Simulation summary

crystal	symmetry	system	theory	remark	result
reaction SiHBrI₂(g) + e⁻ → SiBrI₂⁻(g) + H(g)	-	-	ωB97M-V//ωB97X-D3(BJ)	not checked against measurements	Eth (thermochemical, 0 K) 0.31 eV
RuSi	Pm-3m	Ru vacancy	RPBE + dilute-defect thermodynamics with r2SCAN vibrations	the same calculation in r2SCAN missed its lab check on diffusion in compounds	lg cd at thermal equilibrium, 400 °C, stoichiometric material, cd per lattice site -4.3; log₁₀ of the thermal-equilibrium defect concentration per lattice site at 400 °C for an 0.2 at.% Ru excess -6.2; log₁₀ of the thermal-equilibrium defect concentration per lattice site at 400 °C for an 0.2 at.% Si excess -2.4
amorphous InGaZnO4 of low density (5.24 g/cm³)	-	In atom (bonded to 5 O at 2.07 to 2.36 Å), defect-free, quenched sample 5	LAK on r2SCAN geometries	such values missed their lab check, which had only other elements; a learned potential made the glass	¹¹⁵In C_Q -153 MHz
isolated neutral Ti–Zn atom pair	-	lowest-energy electronic solution found, vs. two non-interacting atoms	scalar-relativistic Hartree-Fock	not checked against measurements	interatomic potential energy U(r) at r = 0.5 Å 1151.5 eV; interatomic potential energy U(r) at r = 0.6 Å 605.5 eV; interatomic potential energy U(r) at r = 0.7 Å 346.8 eV; interatomic potential energy U(r) at r = 0.8 Å 213.4 eV; interatomic potential energy U(r) at r = 0.9 Å 137.1 eV; interatomic potential energy U(r) at r = 1 Å 89.91 eV
the aqueous cleavage of the Ge-O bond of Ge(OH)3-OSiH3 (a cluster model of SiGe's oxide) by NH2OH (by its O)	-	3 further explicit waters, etchant at 1 mol/L, associative path	LC-ωPBE-D3(BJ)/SMD//B3LYP-D4	this method missed its lab check; the change with temperature is unreliable	log10(k_Eyring/s⁻¹) per bond at 80 °C with 1 mol/L etchant 1.8
AlN (wurtzite), Sc content 33.3% of all cation sites, Sc in alternate (0001) layers only	-	variable-cell relaxation to zero stress, Al₃₂Sc₁₆N₄₈ supercell	LDA	-	static relative permittivity εr normal to c at constant strain 9.96; static dielectric tensor component ε33 at fixed strain 12.14
Pca2₁ HfO₂ with 6.25% In on cation sites, compensated by vacancies on 1.56% of O sites	-	cell relaxed to zero stress, single Hf₃₀In₂O₆₃ SQS, lowest-energy polarization inversion path found with no imposed uniformity, 32 f.u.	HSE06 on r2SCAN+rVV10 geometries	not checked against measurements	switching barrier Eb 53.5 meV per formula unit
gas-phase protolysis Rh(cod)Cp + HI → Rh(cod)I + CpH	-	cod: 1,5-cyclooctadiene	transition-state theory with Eckart tunneling on ωB97M-V//ωB97X-D3(BJ)	this method missed its lab check on rates	log10 of the per-collision reaction probability at 100 °C in the high-pressure limit -12.3; log10 of the per-collision reaction probability at 200 °C in the high-pressure limit -10.7; log10 of the per-collision reaction probability at 300 °C in the high-pressure limit -9.6; log10 of the per-collision reaction probability at 400 °C in the high-pressure limit -8.8
H_i close to the Si(001)–Si₄O₅N₂ boundary	-	2.4 Å into the Si from interface 1, bonded to 2 Si at charge +1, bonded to 1 Si at charge -1, Fermi level at the VBM of Si, against H2 molecules	HISS	one site in one model; its depth differs with its charge; not checked against measurements	ΔEf, charge state +1 0.42 eV; ΔEf, charge state -1 2.66 eV
splitting of the silicon–chlorine bond of Si(SiH₃)₃–Cl (a cluster mimicking silicon etched with a halogen) by OH⁻ in water	-	microsolvated by 3 additional H2O, c(etchant) = 1 mol/L, direct path without an adduct	DLPNO-CCSD(T)/CBS//B3LYP-D4 plus ωB97M-V/SMD solvation	this method missed its lab check; rough, as its top isn't a saddle	overall free-energy barrier ΔG‡ (25 °C, largest climb from the reactants or any earlier minimum) 49.0 kJ/mol; log10(k_Eyring/s⁻¹) per bond at 25 °C with 1 mol/L etchant 4.2
α-cristobalite SiO2(101) with 4.9 single silanols per nm²	-	ordered monolayer of the silanetriol C8H20O3Si (O-H* + R-Si(OH)3 → O-Si(OH)2R* + H2O, R = octyl), 4.9 molecules per nm², 2 per cell	rev-vdW-DF2	this kind of calculation missed its lab check; such tilts were far too large; the silanes aren't cross-linked	avg. tail tilt vs. surface normal 9.5 deg
atomically smooth, adsorbate-free Si-terminated NiSi(100) with the MnP structure	-	cleaved so that the top layer lies 0.73 Å above the next layer, (Si), 1×1 cell	PBEsol + Boltzmann transport	the same calculation in r2SCAN missed its lab check on pure metals	non-specularity 1 − p of electron scattering (0 if specular) 0.323; excess resistivity × film thickness per surface, thick-film limit, mean over current directions 7.53 μΩ cm nm; (ρ − ρ_bulk)·d per surface of a thick film, current parallel to [010] 9.69 μΩ cm nm; (ρ − ρ_bulk)·d per surface of a thick film, current parallel to [001] 5.39 μΩ cm nm; degree of diffuse electron scattering 1 - p without relaxation (0 when purely specular) 0.459; surface-scattering contribution to the resistivity–thickness product per surface, thick-film limit, for fully diffuse scattering (p = 0) 23.31 μΩ cm nm